DFT results

monoclinic HfO2 in P21/c, As on O's site, threefold O site, charge +5, As relaxed off the site, like an interstitial beside a vacancy | HSE06 | distance from As to O (the nearest O among the neighbors of As and of its starting site) 1.77 Å | stretching force constant between As and O (the nearest O among the neighbors of As and of its starting site) 17.9 eV/Å² | distance from As to O (the 2nd nearest O among the neighbors of As and of its starting site) 1.82 Å | stretching force constant between As and O (the 2nd nearest O among the neighbors of As and of its starting site) 13.2 eV/Å² | distance from As to O (the 3rd nearest O among the neighbors of As and of its starting site) 1.88 Å | stretching force constant between As and O (the 3rd nearest O among the neighbors of As and of its starting site) 7.7 eV/Å²
O-deficient site (V_O) with added N close to the a-SiO2/a-InGaZnO4 interface, 3.3 Å into the amorphous InGaZnO4 from interface 1 | r2SCAN (remark: one site in one model; shallow levels aren't counted; the passivant doesn't stay bonded at the defect; includes a wider rearrangement of the stack; a more oxidized form may be more stable) | stable charge with the Fermi level at the VBM of amorphous InGaZnO4 5 e
molybdenum (Mo) in Im-3m, ordered alloy with Re substituting for 1 of 16 Mo atoms, neutral Mo15Re cell of symmetry Pm-3m, in tension along [100], other stresses relaxed | r2SCAN | volume change (at 1% tensile strain) 0.5 % | volume change (at 2.5% tensile strain) 1.3 % | volume change (at 5% tensile strain) 2.5 % | volume change (at 7.5% tensile strain) 3.6 % | volume change (at 10% tensile strain) 4.5 % | volume change (at 12.5% tensile strain) 5.2 %
galena (lead sulfide), Be_Pb | HSE06 (remark: this method missed its lab check) | only stable charge 0.00 e
near-interface N vacancy in HfO2/GaN(0001), 4.1 Å into the GaN from interface 1, the Ga face, (0001), of GaN against HfO2, at a site bonded to 4 Ga | HSE06 (remark: one site in one model; a metastable level; this method missed its lab check) | transition level above valence band of GaN (0/-1) 3.03 eV | transition level below conduction band of GaN (0/-1) 0.18 eV | transition level above valence band of amorphous HfO2 (0/-1) 4.12 eV | transition level below conduction band of amorphous HfO2 (0/-1) 1.43 eV
amorphous 3:1:1 indium-gallium-zinc oxide, O atom (bonded to 4 In; 3.23 Å from the defect) at interstitial H (charge -1; as H on metal; nearest metals In at 1.7 Å, Ga at 2.4 Å, Ga at 2.9 Å, In at 2.9 Å and In at 3.2 Å) | r2SCAN (remark: not checked against measurements; a learned potential made the glass; usually not the lowest form at this charge; without the cell's charged background, about 0.2 eV higher per unit of positive charge; with the core hole its sign may differ) | initial-state O 1s binding-energy shift (relative to its element's mean in the defect-free film) 0.23 eV | initial-state O 1s binding-energy shift (relative to the same atom without the defect) 0.00 eV
monoclinic gallium oxide, S_O-Li_Ga, charge -1, spin 1/2, on the Ga site with 4 O at a mean 1.84 Å and the O site with 3 Ga at a mean 1.91 Å, about Cs symmetry, nucleus: Ga with 5 O at 1.94 to 2.13 Å and 1 S at 2.30 Å, 2.3 Å from the atom with the most spin, mean of 2 alike | HSE06 (remark: this charge is never the stable one; the isotropic part lacks core polarization) | isotropic ⁶⁹Ga hyperfine coupling a -70.9 MHz | axial ⁶⁹Ga hyperfine coupling b (A∥ = a + 2b) -1.26 MHz
4H-silicon carbide in P63mc, Mg_Si-Be_Si, on the hexagonal site of Si and the hexagonal site of Si, net spin 2 μB at charge 0 and 1 μB at charge -1, in a metastable form at charge -1 | r2SCAN (remark: the spin is unsure; such values missed their lab check) | emission width at 0 K (electron capture at charge 0) 0.30 eV
regular C-C bond with added NH near the interface of SiO2 on the polar faces of 4H-SiC (model 4), 1.1 Å into the 4H-SiC from interface 1, the Si face, (0001), of 4H-SiC against SiO2 | r2SCAN (remark: one site in one model; one charge is only metastable; a lower structure may be missing; the defect moves or rebonds away from this site; its depth differs with its charge; the same calculation in HSE06 missed its lab check) | transition level above valence band of 4H-SiC (+2/+1) -0.64 eV
WOF4···SiHCl reactant complex on the gas-phase insertion pathway to WO(SiHClF)F3, singlet | ωB97X-D3(BJ) | W-F distance (bond that the reaction breaks) 2.24 Å | W-F Mayer bond order (bond that the reaction breaks) 0.26 | W-Si distance (bond that the reaction forms) 3.35 Å | W-Si Mayer bond order (bond that the reaction forms) 0.00 | Si-F distance (bond that the reaction forms) 1.75 Å | Si-F Mayer bond order (bond that the reaction forms) 0.71
bare Cu(110), ordered monolayer of the carboxylic acid C5H10O2 (R-COOH → RCOO* + ½ H2, R = butyl), 5.58 molecules per nm², 1 per cell | BEEF-vdW on rev-vdW-DF2 geometries (remark: not checked against measurements) | work function of the uncoated surface 4.64 eV
attack of aqueous HF2⁻ on the SiGe cluster model Si(OH)3-Si(GeH3)3 with cleavage of the Si–Si bond, 3 further explicit waters, etchant at 1 mol/L, associative path | ωB97M-V/SMD//B3LYP-D4 (remark: this method missed its lab check) | Gibbs energy of the reactant complex relative to the separated reactants (25 °C) 9.5 kJ/mol | Gibbs energy of the first transition state relative to the separated reactants (Si-F forms, 25 °C) 48.9 kJ/mol | Gibbs energy of the first intermediate relative to the separated reactants (adduct, 25 °C) 20.5 kJ/mol | Gibbs energy of the second intermediate relative to the separated reactants (with the bond broken and a new group on the center, 25 °C) 4.4 kJ/mol | Gibbs energy of the third transition state relative to the separated reactants (2 H transfers, 25 °C) 28.6 kJ/mol | Gibbs energy of the product complex relative to the separated reactants (25 °C) -94.1 kJ/mol
α-cristobalite SiO2(101), single-silanol coverage 4.9 OH/nm², one impact of a neutral 25 eV Ar atom, incident along the normal, on a line that passes 0.60 Å from H 0.1 Å above the top and 1.31 Å from O 0.3 Å below the top, slab at 0 K, depths below the host's highest atom, negative above it | r²SCAN molecular dynamics (remark: the total energy wasn't well conserved; one trajectory, not a mean) | kinetic energy of the slab (at 33.9 fs) 7.93 eV | kinetic energy of the slab (at 42.4 fs) 8.10 eV | kinetic energy of the slab (at 63.4 fs) 6.44 eV | kinetic energy of the slab (at 94.3 fs) 9.09 eV | kinetic energy of the slab (at 137.4 fs) 9.82 eV | kinetic energy of the slab (at 218 fs) 7.26 eV
the aqueous oxidation of the Si-Sn bond of SiH3-SnH3 (a cluster model of SiGeSn) by peracetic acid, 3 further explicit waters, etchant at 1 mol/L, multistep oxidation | ωB97M-V/C-PCM//B3LYP-D4 (remark: this method missed its lab check; no saddle was found, so a constrained structure stands in for it) | Gibbs energy of the first transition state relative to the separated reactants (Si-O forms, 25 °C) 108.9 kJ/mol
molybdenum disilicide (MoSi2) in I4/mmm, V_Mo | RPBE + transition-state theory with r²SCAN vibrations (remark: the same calculation in r2SCAN missed its lab check on diffusion in compounds; a lower path may exist; uses lower magnetic states in which it wasn't relaxed) | log10 of the defect's own diffusion coefficient in cm²/s at 300 °C (in the basal plane) -45.8
amorphous Al2O3 with 7.2 OH per nm², surface O atom (bonded to 3 Al; accepting an H bond from O; 2.9 Å below the adsorbate-free surface's top heavy atom) beside the adsorbed product of the step O-H* + Si2Cl6 → O-Si(SiCl3)Cl2* + HCl (SiCl3 = trichlorosilyl), coverage 0.90 per nm² | r²SCAN+rVV10 (remark: one small patch, and a learned potential made the glass; the surface is metastable, as it has a lower form; the product may have lower forms) | shortest bond length O-Al 1.79 Å | longest bond length O-Al 1.96 Å | hydrogen-bond length from H to its acceptor (accepted from O) 1.54 Å